Computed values

HSE06 on r²SCAN+rVV10 geometries predicts that R3c LiTaO3 with a 180° domain wall on (10-10) (X wall, +1% biaxial strain perpendicular to the polar axis) (remark: not checked against measurements; the cell's two walls differ) has an E_a for one-step motion of the whole domain wall, per unit area of 8.8 mJ/m².